With r²SCAN+rVV10, we obtain for C13H10O4S2 (#11) an electrons per atom (filled shells, S 3p) of 2.7 and a band centre from the valence band top (filled shells, S 3p) of -4.92 eV.
With r²SCAN, we obtain for NbGaAl2 (#119) an electrons per atom (filled shells, Al 3p) of 1.9 and a band centre from the Fermi level (filled shells, Al 3p) of -4.27 eV.
With r²SCAN+rVV10, we obtain for RbTlGeS3 (#12) an electrons per atom (filled shells, Rb 4p) of 6.0, a band centre from the valence band top (filled shells, Rb 4p) of -10.27 eV, an electrons per atom (filled shells, Tl 6s) of 1.9, a band centre from the valence band top (filled shells, Tl 6s) of -3.83 eV, an electrons per atom (filled shells, Tl 6p) of 0.9 and an electrons per atom (filled shells, Ge 4s) of 1.2.
With r²SCAN+U, we obtain for Rb2PbCuF6 (#87) an electrons per atom (filled shells, Cu 3d) of 9.1, a band centre from the valence band top (filled shells, Cu 3d) of -3.47 eV, an electrons per atom (filled shells, F 2p) of 5.7 and a band centre from the valence band top (filled shells, F 2p) of -3.31 eV.
Calculations on BaAu2GaSi (#129) with r²SCAN yield an electrons per atom (filled shells, Ba 5p) of 6.0, a band centre from the Fermi level (filled shells, Ba 5p) of -13.25 eV, an electrons per atom (filled shells, Au 5d) of 9.6, a band centre from the Fermi level (filled shells, Au 5d) of -5.05 eV, an electrons per atom (filled shells, Ga 4s) of 1.4 and a band centre from the Fermi level (filled shells, Ga 4s) of -5.97 eV.
Calculations on LaPtAs (I41md) with r²SCAN yield an electrons per atom (filled shells, As 4s) of 1.5, a band centre from the Fermi level (filled shells, As 4s) of -11.71 eV, an electrons per atom (filled shells, As 4p) of 3.7 and a band centre from the Fermi level (filled shells, As 4p) of -3.66 eV.
With r²SCAN, we obtain for Sc5AsSe4 (#71) an electrons per atom (filled shells, Se 4p) of 4.8 and a band centre from the Fermi level (filled shells, Se 4p) of -5.25 eV.
Calculations on BaIn4 (C2/m) with r²SCAN yield an electrons per atom (filled shells, Ba 5p) of 5.9, a band centre from the Fermi level (filled shells, Ba 5p) of -14.13 eV, an electrons per atom (filled shells, In 5s) of 1.2, a band centre from the Fermi level (filled shells, In 5s) of -5.52 eV, an electrons per atom (filled shells, In 5p) of 2.2 and a band centre from the Fermi level (filled shells, In 5p) of -2.76 eV.
Calculations on Co4Ni7Ir (#2) with r²SCAN yield an electrons per atom (filled shells, Co 3d) of 7.7, a band centre from the Fermi level (filled shells, Co 3d) of -2.98 eV, an electrons per atom (filled shells, Ni 3d) of 8.8, a band centre from the Fermi level (filled shells, Ni 3d) of -2.36 eV, an electrons per atom (filled shells, Ir 5d) of 8.1 and a band centre from the Fermi level (filled shells, Ir 5d) of -3.77 eV.
Calculations on Ac2CdOsO8 (#2) with r²SCAN yield an electrons per atom (filled shells, Os 5d) of 4.6, a band centre from the valence band top (filled shells, Os 5d) of -5.66 eV, an electrons per atom (filled shells, O 2p) of 4.7 and a band centre from the valence band top (filled shells, O 2p) of -2.06 eV.
Calculations on CaMgAg4 (#12) with r²SCAN yield an electrons per atom (filled shells, Ag 4d) of 9.9 and a band centre from the Fermi level (filled shells, Ag 4d) of -4.98 eV.
With r²SCAN+rVV10, we obtain for Sr2NI (#194) an electrons per atom (filled shells, N 2p) of 4.8, a band centre from the valence band top (filled shells, N 2p) of -0.33 eV, an electrons per atom (filled shells, I 5p) of 5.7 and a band centre from the valence band top (filled shells, I 5p) of -3.33 eV.
With r²SCAN, we obtain for Ni6SbTe2 (I4mm) an electrons per atom (filled shells, Ni 3d) of 8.9, a band centre from the Fermi level (filled shells, Ni 3d) of -1.95 eV, an electrons per atom (filled shells, Sb 5s) of 1.6, a band centre from the Fermi level (filled shells, Sb 5s) of -11.19 eV, an electrons per atom (filled shells, Sb 5p) of 3.6 and a band centre from the Fermi level (filled shells, Sb 5p) of -5.35 eV.
Calculations on Ta2VTe2Se4 (P3m1) with r²SCAN+rVV10 yield an electrons per atom (filled shells, Ta 5d) of 3.8, an electrons per atom (filled shells, V 3d) of 4.0, a band centre from the Fermi level (filled shells, V 3d) of -1.57 eV, an electrons per atom (filled shells, Te 5s) of 1.8, a band centre from the Fermi level (filled shells, Te 5s) of -11.09 eV and an electrons per atom (filled shells, Te 5p) of 4.2.
Calculations on CuCrP2S6 (#14) with r²SCAN+rVV10 yield an electrons per atom (filled shells, Cu 3d) of 9.7, a band centre from the valence band top (filled shells, Cu 3d) of -1.33 eV, an electrons per atom (filled shells, Cr 3d) of 4.7, a band centre from the valence band top (filled shells, Cr 3d) of -2.12 eV, an electrons per atom (filled shells, P 3p) of 2.9 and an electrons per atom (filled shells, S 3p) of 4.5.
Calculations on La3CBr5 (#2) with r²SCAN+rVV10 yield an electrons per atom (filled shells, Br 4p) of 5.3 and a band centre from the valence band top (filled shells, Br 4p) of -5.06 eV.
Calculations on CuInZrSe3 (P21/m) with r²SCAN yield an electrons per atom (filled shells, Se 4p) of 4.6 and a band centre from the valence band top (filled shells, Se 4p) of -3.40 eV.
Calculations on HfNiRhPd (#47) with r²SCAN yield an electrons per atom (filled shells, Pd 4d) of 9.2 and a band centre from the Fermi level (filled shells, Pd 4d) of -3.67 eV.
Calculations on Cs4KZn3F12 (Im-3m) with r²SCAN yield an electrons per atom (filled shells, Cs 5p) of 5.9, a band centre from the Fermi level (filled shells, Cs 5p) of -4.79 eV, an electrons per atom (filled shells, K 3p) of 6.0, a band centre from the Fermi level (filled shells, K 3p) of -10.37 eV, an electrons per atom (filled shells, Zn 3d) of 9.8 and a band centre from the Fermi level (filled shells, Zn 3d) of -3.93 eV.
Calculations on Cs2GeSiTe4 (Fddd) with r²SCAN+rVV10 yield an electrons per atom (filled shells, Cs 5p) of 6.0, a band centre from the valence band top (filled shells, Cs 5p) of -9.27 eV, an electrons per atom (filled shells, Ge 4s) of 1.9, a band centre from the valence band top (filled shells, Ge 4s) of -6.99 eV, an electrons per atom (filled shells, Ge 4p) of 2.1 and an electrons per atom (filled shells, Si 3p) of 2.5.
Calculations on C10H8I2N2O2Pb (#15) with r²SCAN+rVV10 yield an electrons per atom (filled shells, Pb 6p) of 1.3, a band centre from the valence band top (filled shells, Pb 6p) of -3.10 eV, an electrons per atom (filled shells, C 2p) of 2.6, a band centre from the valence band top (filled shells, C 2p) of -5.32 eV, an electrons per atom (filled shells, O 2p) of 4.5 and a band centre from the valence band top (filled shells, O 2p) of -3.35 eV.
With r²SCAN+rVV10, we obtain for C18H12N2O6 (#2) an electrons per atom (filled shells, N 2p) of 1.9 and a band centre from the valence band top (filled shells, N 2p) of -8.05 eV.
Calculations on Ca3AcTi4O12 (Pm) with r²SCAN+U yield an electrons per atom (filled shells, Ac 6d) of 1.1, a band centre from the Fermi level (filled shells, Ac 6d) of -5.94 eV, an electrons per atom (filled shells, Ac 5f) of 0.5, a band centre from the Fermi level (filled shells, Ac 5f) of -5.30 eV, an electrons per atom (filled shells, Ti 3d) of 2.0 and a band centre from the Fermi level (filled shells, Ti 3d) of -5.90 eV.
Calculations on Lu2WO6 (#19) with r²SCAN yield an electrons per atom (filled shells, O 2p) of 4.9 and a band centre from the valence band top (filled shells, O 2p) of -2.21 eV.